formula & symmetry & functional & result \\
\hline
Y3Rh2PtSn3 & P-62m & r2SCAN meta-GGA & interband ε2 (0.5 eV) 33; interband ε2 (0.75 eV) 8.3; interband ε2 (1 eV) 9.5; interband ε2 (1.25 eV) 18; interband ε2 (1.5 eV) 30; interband ε2 (2 eV) 18 \\
Ba3InZn10 & Immm & r2SCAN meta-GGA & interband ε2 (3 eV) 9.5; interband ε2 (5 eV) 3.6 \\
Pt4GaSi & P4/mmm & r2SCAN meta-GGA & interband ε2 (3 eV) 11; interband ε2 (5 eV) 7.1 \\
Mo6Ta5Zr & Immm & r2SCAN meta-GGA & interband ε2 (3 eV) 19; interband ε2 (5 eV) 17 \\
NiPd3Y4 & Pm & r2SCAN meta-GGA & interband ε2 (3 eV) 9.4; interband ε2 (5 eV) 6.8 \\
C2PrRh & Amm2 & r2SCAN meta-GGA & interband ε2 (0.5 eV) 3.4; interband ε2 (0.75 eV) 3.4; interband ε2 (1 eV) 6.6; interband ε2 (1.25 eV) 13; interband ε2 (1.5 eV) 13; interband ε2 (2 eV) 14 \\
Y4PtSe3 & I4/mmm & r2SCAN meta-GGA & interband ε2 (3 eV) 8.1; interband ε2 (5 eV) 6.1 \\
Ba2AuAl3 & Fmmm & r2SCAN meta-GGA & interband ε2 (3 eV) 6.7; interband ε2 (5 eV) 6.0 \\
BiMg4Sn & C2/m & r2SCAN meta-GGA & interband ε2 (3 eV) 26; interband ε2 (5 eV) 4.6 \\
Ga2InIr5Y2 & P4/mbm & r2SCAN meta-GGA & interband ε2 (3 eV) 11; interband ε2 (5 eV) 9.4 \\
MgNSr & Cmcm & r²SCAN+rVV10 & interband ε2 (3 eV) 2.9; interband ε2 (5 eV) 3.7 \\
Ag2Al4Ga3 & C2/m & r2SCAN meta-GGA & interband ε2 (0.5 eV) 214; interband ε2 (0.75 eV) 117; interband ε2 (1 eV) 70; interband ε2 (1.25 eV) 53; interband ε2 (1.5 eV) 37; interband ε2 (2 eV) 24 \\
WRh6Sn & P4/mmm & r2SCAN meta-GGA & interband ε2 (3 eV) 22; interband ε2 (5 eV) 7.1 \\
V4MnRu & P4/mmm & r2SCAN meta-GGA & interband ε2 (0.5 eV) 89; interband ε2 (0.75 eV) 69; interband ε2 (1 eV) 55; interband ε2 (1.25 eV) 36; interband ε2 (1.5 eV) 33; interband ε2 (2 eV) 35 \\
PdGaSi & F-43m & r2SCAN meta-GGA & interband ε2 (3 eV) 17; interband ε2 (5 eV) 5.2 \\
Ag2CaIn5 & Immm & r2SCAN meta-GGA & interband ε2 (3 eV) 11; interband ε2 (5 eV) 2.4 \\